Simulation summary

[r2SCAN+rVV10] InAs (110) surface, otherwise clean, reaction Al(CH3)2* → AlCH3* + CH3(g) (desorption of a radical) at a surface As atom, slab model with a 1.57 nm² lateral cell (remark: not checked against measurements): desorption energy = 2.77 eV